First-principles data

Calculations on C4 Cl4 S3 (space group P-1, triclinic) with DD-RSH-CAM yield a theoretical bandgap of 3.96 eV. With r2SCAN+SOC, we obtain for Ag13 In3 (space group Amm2, orthorhombic) a theoretical bandgap of 0.00 eV. Calculations on C5 Cr1 Si3 W1 (space group P3m1, trigonal) (at the lattice parameters of WTiSi3C5) with GAM yield a theoretical bandgap of 0.00 eV. Calculations on Mg4 S7 Sn3 (space group Imm2, orthorhombic) (under 0.5 GPa pressure) with HSE06 yield a theoretical bandgap of 0.60 eV. With OFR2, we obtain for C1 Y3 (space group R-3m, rhombohedral) (under 1 GPa pressure) a theoretical bandgap of 0.00 eV. With PBEsol+DMFT, we obtain for Mg5 Ti3 (space group Pmmm, orthorhombic) a theoretical bandgap of 0.00 eV. With HSE06+D3, we obtain for Y2H2BrI3 (space group P3m1) (P3m1 order with 20% unlike pairs) a theoretical bandgap of 3.89 eV. With LDA, we obtain for Ag2 Pd1 Se1 (space group Cmcm, orthorhombic) (biaxially strained by -0.75% in the (001) plane) a theoretical bandgap of 0.00 eV. Calculations on Mg1 S6 Se1 Zn6 (space group R3m, rhombohedral) (biaxially strained by +1% in the (0001) plane) with HSE06 yield a theoretical bandgap of 2.79 eV. Calculations on ordered Mg0.25Zn0.25Hg0.5Te (space group I-42m, tetragonal) with HSE06 yield a theoretical bandgap of 1.14 eV. With LDA, we obtain for Rb2 Sb2 Si1 (space group Ibam, orthorhombic) (biaxially strained by +1% in the (010) plane) a theoretical bandgap of 0.50 eV. With HSE06+D3, we obtain for ordered SnS1.5Se0.5 (space group C2/m, monoclinic) a theoretical bandgap of 1.76 eV.